At the DFT-r2SCAN level, the sulfur–indium complex (SO–InHf) in monoclinic HfO2 (charge state +3, 4-fold coordinated O site, C1 symmetry) shows a mean separation of the defect's sulfur atom from 2 neighbouring oxygen atoms of 1.608 Å and a net spin magnetic moment of 0 μB.